Nb2O5 [Pbam], +1% uniaxial strain along [010] | DFT-r2SCAN | longest Nb bond length in the first coordination shell: 2.098 angstrom | average transverse strain: -0.780 %
Hf2Nb3 [Fmmm] | DFT-PBE | longest Nb bond length in the first coordination shell: 3.476 angstrom
NbW3S5Se3 [Pm], ε_biax = +0.75% in the (001) plane | PBE+D3(BJ) | longest Nb bond length in the first coordination shell: 2.564 angstrom | lattice strain perpendicular to the (001) planes: -0.267 %
HfZrNb2O8 [Pm], +1.5% uniaxial strain along [001] | DFT-PBEsol | longest Nb bond length in the first coordination shell: 2.199 angstrom | average transverse strain: -0.478 %
Ti2NbVO8 [Pmmm], -1% biaxial strain in the (001) plane | DFT-PBE | longest Nb bond length in the first coordination shell: 1.999 angstrom | lattice strain perpendicular to the (001) planes: 0.417 %
Nb2MoSi6 [C222] | DFT-r2SCAN | longest Nb bond length in the first coordination shell: 2.792 angstrom
NbTi3O8 [C2/m], ε_biax = +0.75% in the (001) plane | DFT-PBE | longest Nb bond length in the first coordination shell: 2.022 angstrom | lattice strain perpendicular to the (001) planes: -0.910 %
Ta5NbN6 [Cm], P = 20 GPa | DFT-r2SCAN | longest Nb bond length in the first coordination shell: 2.137 angstrom | relative volume variation: -5.406 %
Ta2NbSi6 [C222], +1.6% biaxial strain in the (001) plane | DFT-PBE | longest Nb bond length in the first coordination shell: 2.889 angstrom | lattice strain perpendicular to the (001) planes: -0.522 %
HfNbV2O8 [C2/m], ε_biax = +1.2% in the (100) plane | DFT-PBE | longest Nb bond length in the first coordination shell: 2.027 angstrom | lattice strain perpendicular to the (100) planes: -1.573 %
Li2BiNbO6 [Amm2], ε_[010] = +3%, uniaxial | DFT-PBE | longest Nb bond length in the first coordination shell: 2.004 angstrom | average transverse strain: -0.774 %
TaNb3C4 [Pmm2], +3.6% biaxial strain in the (100) plane | DFT-PBEsol | longest Nb bond length in the first coordination shell: 2.403 angstrom | lattice strain perpendicular to the (100) planes: -2.017 %
TaNb3O8 [Cmmm] | DFT-r2SCAN | longest Nb bond length in the first coordination shell: 2.177 angstrom
NbReB [Fmmm], ε_[001] = +1.5%, uniaxial | DFT-PBE | longest Nb bond length in the first coordination shell: 3.085 angstrom | average transverse strain: -0.413 %
NbTi3Si4 [Pmmm], ε_biax = +1.5% in the (001) plane | DFT-PBEsol | longest Nb bond length in the first coordination shell: 2.881 angstrom | lattice strain perpendicular to the (001) planes: -1.497 %
NbVN2 [Pmm2], ε_[100] = -1.5%, uniaxial | DFT-PBEsol | longest Nb bond length in the first coordination shell: 2.242 angstrom | average transverse strain: 0.321 %
Pb3HfNb2O9 [Cmmm], ε_[010] = +1%, uniaxial | DFT-PBE | longest Nb bond length in the first coordination shell: 2.059 angstrom | average transverse strain: -0.351 %
Ta3NbWMo3 [Cmm2], ε_biax = -0.5% in the (001) plane | DFT-PBE | longest Nb bond length in the first coordination shell: 2.811 angstrom | lattice strain perpendicular to the (001) planes: 0.518 %
Ti3NbB4 [Pm], ε_biax = -3.6% in the (010) plane | DFT-PBE | longest Nb bond length in the first coordination shell: 2.453 angstrom | lattice strain perpendicular to the (010) planes: 1.503 %
Nb4CN3 [Pmm2], at 12 GPa | DFT-PBE | longest Nb bond length in the first coordination shell: 2.233 angstrom | relative volume variation: -3.634 %
NbMoO5 [Amm2] | DFT-PBEsol | longest Nb bond length in the first coordination shell: 2.004 angstrom
NbMo [Cmmm], ε_biax = -3% in the (001) plane | DFT (LDA) | longest Nb bond length in the first coordination shell: 2.773 angstrom | lattice strain perpendicular to the (001) planes: 3.308 %
VNbO4 [P21], +1% uniaxial strain along [100] | DFT-PBEsol | longest Nb bond length in the first coordination shell: 1.996 angstrom | average transverse strain: -0.351 %
Nb5VN3 [Cm], ε_biax = -0.75% in the (001) plane | DFT-PBE | longest Nb bond length in the first coordination shell: 2.202 angstrom | lattice strain perpendicular to the (001) planes: 0.619 %
TaNbP4 [Cm], +0.75% uniaxial strain along [100] | DFT-PBE | longest Nb bond length in the first coordination shell: 2.633 angstrom | average transverse strain: -0.167 %
NbMo3S8 [Imm2] | PBE+D3(BJ) | longest Nb bond length in the first coordination shell: 2.444 angstrom
HfTa2Nb2C5 [Cm], +1.6% biaxial strain in the (001) plane | DFT-PBEsol | longest Nb bond length in the first coordination shell: 2.286 angstrom | lattice strain perpendicular to the (001) planes: -0.792 %
NbMoO4 [C2/m], +2.4% biaxial strain in the (010) plane | DFT-r2SCAN | longest Nb bond length in the first coordination shell: 2.073 angstrom | lattice strain perpendicular to the (010) planes: -0.456 %
NbWSi4 [Amm2], ε_biax = +1.5% in the (010) plane | DFT-PBE | longest Nb bond length in the first coordination shell: 2.776 angstrom | lattice strain perpendicular to the (010) planes: -1.423 %
RuV2NbO8 [Cm], ε_[001] = +2.25%, uniaxial | DFT-PBEsol | longest Nb bond length in the first coordination shell: 2.269 angstrom | average transverse strain: -0.611 %
ordered Ta0.5Nb0.5N [Imm2], ε_[001] = +3%, uniaxial | DFT-PBE | longest Nb bond length in the first coordination shell: 2.267 angstrom | average transverse strain: -0.579 %
TaNbP2 [Imm2] | DFT (LDA) | longest Nb bond length in the first coordination shell: 2.512 angstrom